Simulation summary

compound & system & theory & remark & enthalpy at 298 K relative to the separated reactants [kJ/mol] \\
\hline
reactant-side complex (gas-phase ligand exchange, SnCl2 + Ga(CH3)3 → Sn(CH3)Cl + Ga(CH3)2Cl) & singlet spin state & PW6B95-D3(BJ)//ωB97X-D3(BJ) & not checked against measurements & -14.8 \\
reactant-side complex (gas-phase ligand exchange, Nb(C2H5)F4 + Zn(C2H5)2 → Nb(C2H5)2F3 + Zn(C2H5)F) & singlet spin state & ωB97M-V//ωB97X-D3(BJ) & not checked against measurements & -22.3 \\
reactant complex of the gas-phase abstraction Ni(tmeda)Cl2 + NH2 → Ni(CH3N(CH2)CH2CH2N(CH3)CH3)Cl2 + NH3 & doublet; tmeda: tetramethylethylenediamine & r2SCAN-D4//ωB97X-D3(BJ) & not checked against measurements; spin-contaminated & -108.6 \\
intermediate of the gas-phase reaction Hf(CH3O)3Cp + cyclo[NHSiH2NHSiH2] → Hf(NHSiH2NHSiH2OCH3)(CH3O)2Cp & singlet, with both the old and the new bonds, off the path; second reactant: a molecular model of a silazane ring of two Si; surface modeled: silicon nitride & PW6B95-D3(BJ)//ωB97X-D3(BJ) & not checked against measurements; a structure keeps a stray imaginary mode & -84.6 \\
RhF6···CH3SH precursor complex on the gas-phase protolysis pathway to Rh(CH3S)F5 + HF & 2S + 1 = 4 & PW6B95-D3(BJ)//ωB97X-D3(BJ) & not checked against measurements & -182.2 \\
ligand-exchange intermediate for MoO2Br2(g) + TiCl4(g) → MoO2BrCl(g) + TiBrCl3(g) & singlet, whose only reacting bonds are the old Mo-Br and the new Mo-Cl, off the path & PBE0-D3(BJ)//ωB97X-D3(BJ) & not checked against measurements & -4.3 \\
the reactant complex of the gas-phase ligand exchange Co(CH2CHCH2)(CO)3 + AlI3 → CoI(CO)3 + Al(CH2CHCH2)I2 & singlet & PBE0-D3(BJ)//ωB97X-D3(BJ) & not checked against measurements & -61.7 \\
NbF4I···HI precursor complex on the gas-phase protolysis pathway to NbF3I2 + HF & singlet spin state & ωB97M-V//ωB97X-D3(BJ) & not checked against measurements & -17.5 \\
the product complex of the gas-phase ligand exchange MoO2(acac)2 + Al(CH3)3 → MoO2(acac)(CH3) + Al(acac)(CH3)2 & singlet; acac: acetylacetonate & PBE0-D3(BJ)//ωB97X-D3(BJ) & not checked against measurements & -169.4 \\
intermediate in the gas-phase protonolysis reaction Mo(CH2CHCH2)4 + HCl → Mo(CH2CHCH2)3Cl + CH3CHCH2 & spin singlet, having only the reactant's Mo-C and the product's H-C among the reacting bonds & ωB97M-V//ωB97X-D3(BJ) & not checked against measurements & 56.4 \\
Ru(NH2)Cl3···NH3 precursor complex on the gas-phase protolysis pathway to Ru(NH2)2Cl2 + HCl & singlet spin state & PW6B95-D3(BJ)//ωB97X-D3(BJ) & not checked against measurements & -126.2 \\
an intermediate of the gas-phase ligand exchange HfH2(CH3O)2 + BH3 → HfH3(CH3O) + BH2OCH3 & singlet, with both the old and the new bonds & r2SCAN-D4//ωB97X-D3(BJ) & not checked against measurements & -126.8 \\
the product complex of the gas-phase protolysis Mo(CH2CHCH2)Cp(CO)2 + HBr → MoCpBr(CO)2 + CH3CHCH2 & singlet & r2SCAN-D4//ωB97X-D3(BJ) & not checked against measurements & -81.4 \\
entrance-channel complex for gas-phase formation of Ta(SiHCl2)Cl4 from TaCl5 and SiHCl by insertion & singlet spin state & ωB97M-V//ωB97X-D3(BJ) & not checked against measurements & -96.1 \\
the reactant complex of the gas-phase protolysis NbI5 + HN(CH3)2 → Nb(N(CH3)2)I4 + HI & singlet & PW6B95-D3(BJ)//ωB97X-D3(BJ) & not checked against measurements & -103.6 \\
exit-channel complex of the gas-phase MoO2(C2H5)Cl + Zn(C2H5)2 → MoO2(C2H5)2 + Zn(C2H5)Cl ligand exchange & singlet spin state & r2SCAN-D4//ωB97X-D3(BJ) (ωB97X-V for some structures) & not checked against measurements & -102.1 \\